formula, space group, system, method, remark, result
InGaZnO4, P2/m, "Br migration by the interstitial mechanism, with its cations ordered, path: the lowest for long-range travel along one line, charge +1", HSE06, a rival form or path lies close; not checked against measurements, migration volume ΔV_m = ∂E_m/∂P -3.0 Å3; slope of migration energy vs. tensile biaxial strain in the (001) plane 186 meV/%; strain coefficient of the migration energy under uniaxial tension along [100] 169 meV/%
bixbyite In2O3, Ia-3, "Si migration by the vacancy mechanism, path: the lowest for long-range travel, on In's site, paired with a vacancy of In, charge -2", r²SCAN, a rival form or path lies close; not checked against measurements, "migration volume ΔV_m = ∂E_m/∂P -10.6 Å3; dE_m/dε for in-plane biaxial strain, (001) plane (ε > 0 in tension, min. over orientations) -9 meV/%; maximum ∂E_m/∂ε_biax over orientations, (001) plane, tensile strain positive 240 meV/%; (∂E_m/∂ε)_min over orientations, uniaxial stress along [110], tension positive -7 meV/%; max. dE_m/dε over orientations (uniaxial stress ∥ [110], tensile ε > 0) 98 meV/%"
diamond cubic silicon, "Fd-3m, #227", "interstitial Pd (Pd_{i}) diffusion, path: the lowest for long-range travel, charge 0", HSE06, the same calculation in r2SCAN missed its lab check, "migration volume ΔV_m = ∂E_m/∂P 4.8 Å3; slope of migration energy vs. tensile biaxial strain in the (001) plane -37 meV/%; (∂E_m/∂ε)_min over orientations, uniaxial stress along [110], tension positive -27 meV/%; max. dE_m/dε over orientations (uniaxial stress ∥ [110], tensile ε > 0) -7 meV/%"
tetragonal rutile stannic oxide, -, "interstitial As (As_{i}) diffusion, path: the lowest for long-range travel, charge +3", r²SCAN, depends on the cell's size; a rival form or path lies close; not checked against measurements, migration volume ΔV_m = ∂E_m/∂P -1.2 Å3; slope of migration energy vs. tensile biaxial strain in the (001) plane 253 meV/%; strain coefficient of the migration energy under uniaxial tension along [100] 51 meV/%
wurtzite aluminum nitride, "P63mc, #186", "vacancy-mediated P diffusion on the N sublattice, path: the lowest for long-range travel within one plane, charge +1", HSE06, a rival form or path lies close; not checked against measurements, "migration volume ΔV_m = ∂E_m/∂P 4.6 Å3; slope of migration energy vs. tensile biaxial strain in the (001) plane -21 meV/%; (∂E_m/∂ε)_min over orientations, uniaxial stress along [100], tension positive -47 meV/%; max. dE_m/dε over orientations (uniaxial stress ∥ [100], tensile ε > 0) 53 meV/%"
4H-silicon carbide, -, "vacancy-mediated O diffusion on the C sublattice, path: the lowest for long-range travel within one plane, charge +2", PBEsol, a rival form or path lies close; not checked against measurements, "migration volume ΔV_m = ∂E_m/∂P 1.4 Å3; slope of migration energy vs. tensile biaxial strain in the (001) plane 243 meV/%; (∂E_m/∂ε)_min over orientations, uniaxial stress along [100], tension positive 19 meV/%; max. dE_m/dε over orientations (uniaxial stress ∥ [100], tensile ε > 0) 216 meV/%"
HfZrO4 (HZO), "Pc, #7", "interstitial H (H_{i}) diffusion, an ordered alloy, path: the lowest for long-range travel along one line, charge -1", HSE06, a rival form or path lies close; not checked against measurements, migration volume ΔV_m = ∂E_m/∂P -1.7 Å3; slope of migration energy vs. tensile biaxial strain in the (001) plane 112 meV/%; strain coefficient of the migration energy under uniaxial tension along [100] -11 meV/%
B31 nickel monosilicide, -, "vacancy-mediated Sn diffusion on the Ni sublattice, path: the lowest for long-range travel along one line", r²SCAN, a rival form or path lies close; not checked against measurements, migration volume ΔV_m = ∂E_m/∂P 4.6 Å3; slope of migration energy vs. tensile biaxial strain in the (001) plane -151 meV/%; strain coefficient of the migration energy under uniaxial tension along [100] -101 meV/%
zinc-blende gallium(III) arsenide, -, "interstitial H (H_{i}) diffusion, path: the lowest for long-range travel, charge +1", HSE06, the same calculation in r2SCAN missed its lab check, "migration volume ΔV_m = ∂E_m/∂P -6.6 Å3; dE_m/dε for in-plane biaxial strain, (001) plane (ε > 0 in tension, min. over orientations) 21 meV/%; maximum ∂E_m/∂ε_biax over orientations, (001) plane, tensile strain positive 62 meV/%; (∂E_m/∂ε)_min over orientations, uniaxial stress along [110], tension positive 8 meV/%; max. dE_m/dε over orientations (uniaxial stress ∥ [110], tensile ε > 0) 53 meV/%"
face-centered cubic iridium, -, "interstitial He (He_{i}) diffusion, path: the lowest for long-range travel", PBEsol, this method missed its lab check, "migration volume ΔV_m = ∂E_m/∂P 0.7 Å3; dE_m/dε for in-plane biaxial strain, (111) plane (ε > 0 in tension, min. over orientations) -142 meV/%; maximum ∂E_m/∂ε_biax over orientations, (111) plane, tensile strain positive 89 meV/%; (∂E_m/∂ε)_min over orientations, uniaxial stress along [100], tension positive -20 meV/%; max. dE_m/dε over orientations (uniaxial stress ∥ [100], tensile ε > 0) 17 meV/%"
θ-tantalum mononitride, "P-6m2, #187", "vacancy-mediated F diffusion on the N sublattice, path: the lowest for long-range travel within one plane", RPBE, a rival form or path lies close; a doubtful electronic state; not checked against measurements, "migration volume ΔV_m = ∂E_m/∂P 3.0 Å3; slope of migration energy vs. tensile biaxial strain in the (001) plane -36 meV/%; (∂E_m/∂ε)_min over orientations, uniaxial stress along [100], tension positive -32 meV/%; max. dE_m/dε over orientations (uniaxial stress ∥ [100], tensile ε > 0) 26 meV/%"
baddeleyite-type hafnia, -, "vacancy-mediated S diffusion on the O sublattice, path: the lowest for long-range travel within one plane, charge 0", r²SCAN, a rival form or path lies close; not checked against measurements, migration volume ΔV_m = ∂E_m/∂P 4.6 Å3; slope of migration energy vs. tensile biaxial strain in the (001) plane -98 meV/%; strain coefficient of the migration energy under uniaxial tension along [100] -59 meV/%